compound & space group & theory & result \\
\hline
IrGa$_2$Al & Cmcm & r²SCAN & plasma frequency ω$_p$ 4.74 eV; Fermi velocity v$_F$ (rms) 6.60 ×10⁵ m/s; resistivity–mean free path product (ρλ) 15.2 ×10⁻¹⁶ Ω m²; minimum unscreened plasma frequency 3.69 eV; plasma frequency along the direction where it is highest 5.24 eV; product of resistivity and electron mean free path along the most favourable axis 12.5 ×10⁻¹⁶ Ω m² \\
IrZn$_4$ & Im$\bar{3}$m & r²SCAN & plasma frequency ω$_p$ 4.37 eV; Fermi velocity v$_F$ (rms) 5.27 ×10⁵ m/s; resistivity–mean free path product (ρλ) 14.2 ×10⁻¹⁶ Ω m² \\
Ba$_3$Bi$_5$ & Fdd2 & r²SCAN+rVV10 & plasma frequency ω$_p$ 2.60 eV; Fermi velocity v$_F$ (rms) 5.14 ×10⁵ m/s; resistivity–mean free path product (ρλ) 39.7 ×10⁻¹⁶ Ω m²; minimum unscreened plasma frequency 1.52 eV; plasma frequency along the direction where it is highest 3.03 eV; product of resistivity and electron mean free path along the most favourable axis 30.3 ×10⁻¹⁶ Ω m² \\
V$_4$WMn$_3$ & P4/mmm & r²SCAN & plasma frequency ω$_p$ 3.41 eV; Fermi velocity v$_F$ (rms) 3.78 ×10⁵ m/s; resistivity–mean free path product (ρλ) 18.1 ×10⁻¹⁶ Ω m²; minimum unscreened plasma frequency 0.69 eV; plasma frequency along the direction where it is highest 4.15 eV; product of resistivity and electron mean free path along the most favourable axis 12.4 ×10⁻¹⁶ Ω m² \\
ZrPdCuAl & F$\bar{4}$3m & r²SCAN & plasma frequency ω$_p$ 3.85 eV; Fermi velocity v$_F$ (rms) 4.94 ×10⁵ m/s; resistivity–mean free path product (ρλ) 17.1 ×10⁻¹⁶ Ω m² \\
K2AgNiBr6 & I4/m & r²SCAN+U+rVV10 & plasma frequency ω$_p$ 0.75 eV; Fermi velocity v$_F$ (rms) 2.39 ×10⁵ m/s; resistivity–mean free path product (ρλ) 230 ×10⁻¹⁶ Ω m²; minimum unscreened plasma frequency 0.74 eV; plasma frequency along the direction where it is highest 0.75 eV; product of resistivity and electron mean free path along the most favourable axis 201 ×10⁻¹⁶ Ω m² \\
La$_3$CuZn$_3$ & Imm2 & r²SCAN & plasma frequency ω$_p$ 2.97 eV; Fermi velocity v$_F$ (rms) 2.98 ×10⁵ m/s; resistivity–mean free path product (ρλ) 18.6 ×10⁻¹⁶ Ω m²; minimum unscreened plasma frequency 2.55 eV; plasma frequency along the direction where it is highest 3.29 eV; product of resistivity and electron mean free path along the most favourable axis 16.1 ×10⁻¹⁶ Ω m² \\
Sr$_2$PdGa$_3$Al$_4$ & P$\bar{4}$m2 & r²SCAN & plasma frequency ω$_p$ 4.47 eV; Fermi velocity v$_F$ (rms) 7.16 ×10⁵ m/s; resistivity–mean free path product (ρλ) 18.8 ×10⁻¹⁶ Ω m²; minimum unscreened plasma frequency 2.72 eV; plasma frequency along the direction where it is highest 5.13 eV; product of resistivity and electron mean free path along the most favourable axis 14.5 ×10⁻¹⁶ Ω m² \\
La$_2$VZnN & P4/mmm & r²SCAN & plasma frequency ω$_p$ 2.93 eV; Fermi velocity v$_F$ (rms) 3.80 ×10⁵ m/s; resistivity–mean free path product (ρλ) 23.3 ×10⁻¹⁶ Ω m²; minimum unscreened plasma frequency 2.84 eV; plasma frequency along the direction where it is highest 2.98 eV; product of resistivity and electron mean free path along the most favourable axis 22.0 ×10⁻¹⁶ Ω m² \\
Eu$_2$RhAl$_4$Ge$_2$ & I4/mmm & r²SCAN & plasma frequency ω$_p$ 2.61 eV; Fermi velocity v$_F$ (rms) 3.24 ×10⁵ m/s; resistivity–mean free path product (ρλ) 25.7 ×10⁻¹⁶ Ω m²; minimum unscreened plasma frequency 0.95 eV; plasma frequency along the direction where it is highest 3.12 eV; product of resistivity and electron mean free path along the most favourable axis 18.0 ×10⁻¹⁶ Ω m² \\
Hf2Zn2In & P4/mbm & r²SCAN & plasma frequency ω$_p$ 3.27 eV; Fermi velocity v$_F$ (rms) 4.01 ×10⁵ m/s; resistivity–mean free path product (ρλ) 19.5 ×10⁻¹⁶ Ω m²; minimum unscreened plasma frequency 2.99 eV; plasma frequency along the direction where it is highest 3.78 eV; product of resistivity and electron mean free path along the most favourable axis 13.5 ×10⁻¹⁶ Ω m² \\
HfIn & P2/m & r²SCAN & plasma frequency ω$_p$ 3.89 eV; Fermi velocity v$_F$ (rms) 4.19 ×10⁵ m/s; resistivity–mean free path product (ρλ) 14.4 ×10⁻¹⁶ Ω m²; minimum unscreened plasma frequency 3.14 eV; plasma frequency along the direction where it is highest 4.25 eV; product of resistivity and electron mean free path along the most favourable axis 12.1 ×10⁻¹⁶ Ω m² \\
Mg4Ag2Zn3 & P-3m1 & r²SCAN & plasma frequency ω$_p$ 7.10 eV; Fermi velocity v$_F$ (rms) 11.9 ×10⁵ m/s; resistivity–mean free path product (ρλ) 12.1 ×10⁻¹⁶ Ω m²; minimum unscreened plasma frequency 6.24 eV; plasma frequency along the direction where it is highest 7.49 eV; product of resistivity and electron mean free path along the most favourable axis 10.9 ×10⁻¹⁶ Ω m² \\
Y$_8$As$_3$NSe$_4$ & R$\bar{3}$m & r²SCAN & plasma frequency ω$_p$ 3.41 eV; Fermi velocity v$_F$ (rms) 5.74 ×10⁵ m/s; resistivity–mean free path product (ρλ) 25.6 ×10⁻¹⁶ Ω m²; minimum unscreened plasma frequency 3.09 eV; plasma frequency along the direction where it is highest 3.56 eV; product of resistivity and electron mean free path along the most favourable axis 23.7 ×10⁻¹⁶ Ω m² \\
Ta$_3$MnAl$_2$C & Fd$\bar{3}$m & r²SCAN & plasma frequency ω$_p$ 2.04 eV; Fermi velocity v$_F$ (rms) 3.01 ×10⁵ m/s; resistivity–mean free path product (ρλ) 38.6 ×10⁻¹⁶ Ω m²; current spin polarization 3 % \\
Sr$_4$In$_2$Ga & R$\bar{3}$m & r²SCAN & plasma frequency ω$_p$ 1.74 eV; Fermi velocity v$_F$ (rms) 3.12 ×10⁵ m/s; resistivity–mean free path product (ρλ) 57.2 ×10⁻¹⁶ Ω m²; minimum unscreened plasma frequency 1.72 eV; plasma frequency along the direction where it is highest 1.75 eV; product of resistivity and electron mean free path along the most favourable axis 56.1 ×10⁻¹⁶ Ω m² \\
Pd$_8$Ge$_2$Bi & C2/m & r²SCAN & plasma frequency ω$_p$ 4.67 eV; Fermi velocity v$_F$ (rms) 5.91 ×10⁵ m/s; resistivity–mean free path product (ρλ) 14.1 ×10⁻¹⁶ Ω m²; minimum unscreened plasma frequency 4.01 eV; plasma frequency along the direction where it is highest 5.03 eV; product of resistivity and electron mean free path along the most favourable axis 12.4 ×10⁻¹⁶ Ω m² \\
PtZr6Br15 & Im-3m & r²SCAN+rVV10 & plasma frequency ω$_p$ 1.13 eV; Fermi velocity v$_F$ (rms) 1.67 ×10⁵ m/s; resistivity–mean free path product (ρλ) 66.0 ×10⁻¹⁶ Ω m² \\
Cr$_2$Pt$_5$Al & Pbam & r²SCAN & plasma frequency ω$_p$ 2.82 eV; Fermi velocity v$_F$ (rms) 2.65 ×10⁵ m/s; resistivity–mean free path product (ρλ) 20.2 ×10⁻¹⁶ Ω m²; minimum unscreened plasma frequency 2.62 eV; plasma frequency along the direction where it is highest 2.99 eV; product of resistivity and electron mean free path along the most favourable axis 18.5 ×10⁻¹⁶ Ω m² \\
CuAg$_4$In & P4/mmm & r²SCAN & plasma frequency ω$_p$ 8.12 eV; Fermi velocity v$_F$ (rms) 12.3 ×10⁵ m/s; resistivity–mean free path product (ρλ) 9.58 ×10⁻¹⁶ Ω m²; minimum unscreened plasma frequency 7.77 eV; plasma frequency along the direction where it is highest 8.29 eV; product of resistivity and electron mean free path along the most favourable axis 9.03 ×10⁻¹⁶ Ω m² \\
Zr$_3$NiPt$_2$ZnIn$_2$ & Amm2 & r²SCAN & plasma frequency ω$_p$ 3.03 eV; Fermi velocity v$_F$ (rms) 4.63 ×10⁵ m/s; resistivity–mean free path product (ρλ) 27.9 ×10⁻¹⁶ Ω m²; minimum unscreened plasma frequency 0.97 eV; plasma frequency along the direction where it is highest 5.03 eV; product of resistivity and electron mean free path along the most favourable axis 10.8 ×10⁻¹⁶ Ω m² \\
ScFeRh$_2$Sb$_2$ & Pmn2$_1$ & r²SCAN & plasma frequency ω$_p$ 2.37 eV; Fermi velocity v$_F$ (rms) 3.59 ×10⁵ m/s; resistivity–mean free path product (ρλ) 34.6 ×10⁻¹⁶ Ω m²; minimum unscreened plasma frequency 1.48 eV; plasma frequency along the direction where it is highest 2.82 eV; product of resistivity and electron mean free path along the most favourable axis 25.0 ×10⁻¹⁶ Ω m² \\
Y$_2$MnAgC & P4/mmm & r²SCAN & plasma frequency ω$_p$ 2.90 eV; Fermi velocity v$_F$ (rms) 4.20 ×10⁵ m/s; resistivity–mean free path product (ρλ) 25.6 ×10⁻¹⁶ Ω m²; minimum unscreened plasma frequency 2.82 eV; plasma frequency along the direction where it is highest 3.05 eV; product of resistivity and electron mean free path along the most favourable axis 24.3 ×10⁻¹⁶ Ω m² \\
TaMo$_7$ & Cmmm & r²SCAN & plasma frequency ω$_p$ 7.70 eV; Fermi velocity v$_F$ (rms) 8.65 ×10⁵ m/s; resistivity–mean free path product (ρλ) 7.54 ×10⁻¹⁶ Ω m²; minimum unscreened plasma frequency 7.60 eV; plasma frequency along the direction where it is highest 7.77 eV; product of resistivity and electron mean free path along the most favourable axis 7.42 ×10⁻¹⁶ Ω m² \\
Ni4PdCu & C2/m & r²SCAN & plasma frequency ω$_p$ 5.60 eV; Fermi velocity v$_F$ (rms) 3.32 ×10⁵ m/s; resistivity–mean free path product (ρλ) 7.86 ×10⁻¹⁶ Ω m²; minimum unscreened plasma frequency 5.49 eV; plasma frequency along the direction where it is highest 5.79 eV; product of resistivity and electron mean free path along the most favourable axis 7.47 ×10⁻¹⁶ Ω m² \\
Ge14Si15P3 & P1 & r²SCAN & plasma frequency ω$_p$ 1.59 eV; Fermi velocity v$_F$ (rms) 3.35 ×10⁵ m/s; resistivity–mean free path product (ρλ) 69.2 ×10⁻¹⁶ Ω m²; minimum unscreened plasma frequency 1.20 eV; plasma frequency along the direction where it is highest 1.89 eV; product of resistivity and electron mean free path along the most favourable axis 51.0 ×10⁻¹⁶ Ω m² \\
NbRh$_2$ & Pnma & r²SCAN & plasma frequency ω$_p$ 3.55 eV; Fermi velocity v$_F$ (rms) 3.24 ×10⁵ m/s; resistivity–mean free path product (ρλ) 13.9 ×10⁻¹⁶ Ω m²; minimum unscreened plasma frequency 2.28 eV; plasma frequency along the direction where it is highest 4.24 eV; product of resistivity and electron mean free path along the most favourable axis 10.4 ×10⁻¹⁶ Ω m² \\
La$_3$RuGa$_3$Ge$_2$ & P$\bar{6}$2m & r²SCAN & plasma frequency ω$_p$ 2.48 eV; Fermi velocity v$_F$ (rms) 3.40 ×10⁵ m/s; resistivity–mean free path product (ρλ) 29.2 ×10⁻¹⁶ Ω m²; minimum unscreened plasma frequency 2.26 eV; plasma frequency along the direction where it is highest 2.87 eV; product of resistivity and electron mean free path along the most favourable axis 20.3 ×10⁻¹⁶ Ω m² \\
Sm$_2$Pd$_2$In & P4/mbm & r²SCAN & plasma frequency ω$_p$ 3.69 eV; Fermi velocity v$_F$ (rms) 4.62 ×10⁵ m/s; resistivity–mean free path product (ρλ) 18.5 ×10⁻¹⁶ Ω m²; minimum unscreened plasma frequency 3.47 eV; plasma frequency along the direction where it is highest 4.11 eV; product of resistivity and electron mean free path along the most favourable axis 15.7 ×10⁻¹⁶ Ω m² \\
ScCu$_2$Ge$_2$ & I4/mmm & r²SCAN & plasma frequency ω$_p$ 4.34 eV; Fermi velocity v$_F$ (rms) 7.44 ×10⁵ m/s; resistivity–mean free path product (ρλ) 20.1 ×10⁻¹⁶ Ω m²; minimum unscreened plasma frequency 3.83 eV; plasma frequency along the direction where it is highest 4.57 eV; product of resistivity and electron mean free path along the most favourable axis 19.2 ×10⁻¹⁶ Ω m² \\
Y$_3$CuSn$_2$ & Pnma & r²SCAN & plasma frequency ω$_p$ 1.59 eV; Fermi velocity v$_F$ (rms) 2.01 ×10⁵ m/s; resistivity–mean free path product (ρλ) 42.7 ×10⁻¹⁶ Ω m²; minimum unscreened plasma frequency 1.17 eV; plasma frequency along the direction where it is highest 1.77 eV; product of resistivity and electron mean free path along the most favourable axis 33.0 ×10⁻¹⁶ Ω m² \\
HfTcSn & I4/mmm & r²SCAN & plasma frequency ω$_p$ 2.18 eV; Fermi velocity v$_F$ (rms) 2.99 ×10⁵ m/s; resistivity–mean free path product (ρλ) 35.3 ×10⁻¹⁶ Ω m²; minimum unscreened plasma frequency 1.05 eV; plasma frequency along the direction where it is highest 2.57 eV; product of resistivity and electron mean free path along the most favourable axis 26.4 ×10⁻¹⁶ Ω m² \\